Calculated properties

crystal	system	method	remark	C_Q(¹⁷O) [MHz]
amorphous InGaZnO4 (cooled at 3 K/ps)	O atom (bonded to 3 In and 1 Zn at 1.94 to 2.39 Å), defect-free, quenched sample 7	LAK on r2SCAN geometries	such values missed their lab check; a learned potential made the glass	2.22